Relaxed structures from a DFT study of Ta at the Σ3 (112)[1-10] symmetric tilt grain boundary in fcc Ir

They can include metastable forms and reference structures, such as a clean host or a free molecule. Learned potentials proposed many of the starting structures, and made any amorphous part.

A bicrystal and its third vector (Ir127Ta), relaxed in r2SCAN:
128
Lattice="5.4376 6.6597 0.004 -5.4376 6.6597 0.0039 0 0.0152 25.5847" pbc="T T T"
Ir -0.682 1.609 0.538
Ir -3.399 8.266 0.544
Ir -0.682 8.266 0.54
Ir 2.039 8.269 0.542
Ir -4.764 6.101 1.368
Ir -2.041 6.101 1.372
Ir 0.682 6.101 1.372
Ir 3.397 6.099 1.372
Ir -0.68 3.865 2.009
Ir 2.037 3.862 2.002
Ir -0.681 10.522 2.002
Ir 2.036 10.524 2.013
Ir 0.68 1.663 2.841
Ir -2.041 8.331 2.846
Ir 0.676 8.322 2.841
Ir 3.397 8.331 2.846
Ir -3.402 6.106 3.693
Ir -0.68 6.106 3.693
Ir 2.035 6.099 3.704
Ir 4.758 6.099 3.7
Ir -2.041 3.886 4.399
Ir 0.664 3.882 4.366
Ir -2.041 10.545 4.397
Ir 0.692 10.542 4.366
Ir -0.678 1.671 5.219
Ir -3.398 8.333 5.223
Ir -0.684 8.333 5.219
Ir 2.034 8.331 5.223
Ir -4.759 6.121 6.041
Ir -2.041 6.089 6.02
Ir 0.677 6.121 6.045
Ir 3.397 6.105 6.037
Ir -0.677 3.883 6.749
Ir 2.039 3.885 6.757
Ir -0.683 10.544 6.757
Ir 2.033 10.542 6.753
Ir 0.693 1.691 7.562
Ir -2.041 8.332 7.578
Ir 3.397 8.324 7.575
Ir 0.663 8.351 7.562
Ir -3.405 6.112 8.392
Ir -0.678 6.112 8.392
Ir 2.034 6.115 8.405
Ir 4.759 6.115 8.401
Ir -2.041 3.893 9.094
Ir 0.672 3.895 9.099
Ta -2.041 10.565 9.122
Ir 0.684 10.555 9.099
Ir -0.682 1.666 9.948
Ir -0.682 8.32 9.947
Ir -3.4 8.32 9.951
Ir 2.037 8.325 9.952
Ir -4.778 6.106 10.785
Ir -2.041 6.118 10.765
Ir 0.695 6.106 10.789
Ir 3.396 6.133 10.781
Ir -0.678 3.893 11.427
Ir 2.04 3.87 11.444
Ir -0.685 10.53 11.444
Ir 2.034 10.552 11.431
Ir -2.041 8.375 12.248
Ir 0.667 1.712 12.253
Ir 0.688 8.372 12.253
Ir 3.396 8.406 12.266
Ir -2.041 5.088 13.33
Ir 0.67 5.101 13.341
Ir 3.396 5.084 13.334
Ir 0.686 11.76 13.341
Ir -3.401 7.254 14.187
Ir -0.682 7.254 14.183
Ir 2.043 7.254 14.186
Ir 4.75 7.254 14.186
Ir -2.041 2.834 14.803
Ir 0.678 2.834 14.801
Ir -2.041 9.489 14.799
Ir 0.677 9.493 14.801
Ir -3.4 5.029 15.636
Ir -0.682 5.029 15.636
Ir 2.036 5.027 15.639
Ir -0.681 11.686 15.639
Ir -4.76 7.256 16.509
Ir -2.041 7.254 16.504
Ir 0.678 7.256 16.505
Ir 3.397 7.254 16.505
Ir -0.682 2.814 17.187
Ir 2.037 2.813 17.19
Ir -0.681 9.472 17.19
Ir 2.037 9.474 17.191
Ir -2.041 5.024 18.012
Ir 0.677 5.023 18.017
Ir 3.397 5.023 18.011
Ir 0.679 11.683 18.017
Ir -3.401 7.238 18.845
Ir -0.681 7.238 18.841
Ir 2.037 7.239 18.841
Ir 4.756 7.239 18.841
Ir -2.041 2.813 19.542
Ir 0.678 2.812 19.545
Ir -2.041 9.472 19.544
Ir 0.678 9.472 19.545
Ir -3.4 5.028 20.364
Ir -0.681 5.028 20.364
Ir 2.038 5.028 20.366
Ir -0.682 11.688 20.366
Ir -4.759 7.239 21.199
Ir -2.041 7.238 21.194
Ir 0.678 7.239 21.195
Ir 3.397 7.238 21.195
Ir -0.681 2.797 21.879
Ir 2.038 2.797 21.884
Ir -0.681 9.457 21.884
Ir 2.038 9.457 21.883
Ir -2.041 5.022 22.74
Ir 0.678 5.022 22.744
Ir 3.397 5.022 22.739
Ir 0.678 11.682 22.744
Ir -3.4 7.219 23.582
Ir -0.681 7.219 23.578
Ir 2.038 7.22 23.579
Ir 4.756 7.22 23.579
Ir -2.041 2.797 24.205
Ir 0.679 2.796 24.208
Ir -2.041 9.457 24.208
Ir 0.678 9.456 24.208
Ir -3.399 4.964 25.042
Ir -0.682 4.964 25.042
Ir 2.039 4.964 25.044
Ir -0.682 11.623 25.044

A bicrystal and its third vector (Ir63Ta), relaxed in r2SCAN:
64
Lattice="5.4376 0 0 2.7188 6.6597 0.0069 0.0001 0.0266 25.6025" pbc="T T T"
Ir 2.039 1.609 0.538
Ir 4.758 1.609 0.538
Ir 3.399 6.107 1.372
Ir 6.118 6.099 1.366
Ir 2.041 3.865 2.003
Ir 4.757 3.865 2.003
Ir 3.399 1.666 2.838
Ir 6.118 1.673 2.846
Ir 4.76 6.106 3.697
Ir 7.475 6.106 3.697
Ir 3.399 3.888 4.345
Ir 6.118 3.885 4.402
Ir 2.043 1.676 5.225
Ir 4.754 1.676 5.225
Ir 3.399 6.09 6.021
Ir 6.118 6.117 6.043
Ir 2.041 3.888 6.759
Ir 4.756 3.888 6.759
Ir 3.399 1.662 7.574
Ir 6.118 1.718 7.567
Ir 4.754 6.11 8.405
Ir 7.482 6.11 8.405
Ir 3.399 3.887 9.112
Ta 6.118 3.902 9.129
Ir 2.04 1.65 9.955
Ir 4.757 1.65 9.955
Ir 3.399 6.109 10.779
Ir 6.118 6.085 10.792
Ir 2.038 3.86 11.465
Ir 4.759 3.86 11.465
Ir 3.399 1.709 12.269
Ir 6.118 1.71 12.261
Ir 3.399 5.137 13.347
Ir 6.118 5.107 13.348
Ir 2.041 0.616 14.208
Ir 4.756 0.616 14.208
Ir 3.399 2.858 14.809
Ir 6.118 2.856 14.816
Ir 4.758 5.048 15.651
Ir 7.477 5.048 15.651
Ir 0.68 0.615 16.523
Ir 3.399 0.62 16.521
Ir 2.039 2.836 17.204
Ir 4.759 2.836 17.204
Ir 3.399 5.045 18.03
Ir 6.118 5.046 18.028
Ir 2.04 0.6 18.857
Ir 4.758 0.6 18.857
Ir 3.399 2.836 19.559
Ir 6.118 2.835 19.558
Ir 4.759 5.05 20.381
Ir 7.477 5.05 20.381
Ir 0.68 0.602 21.209
Ir 3.399 0.602 21.211
Ir 2.039 2.82 21.898
Ir 4.758 2.82 21.898
Ir 3.399 5.045 22.757
Ir 6.118 5.045 22.758
Ir 2.039 0.583 23.593
Ir 4.759 0.583 23.593
Ir 3.399 2.82 24.222
Ir 6.118 2.82 24.224
Ir 2.041 4.987 25.059
Ir 4.757 4.987 25.059
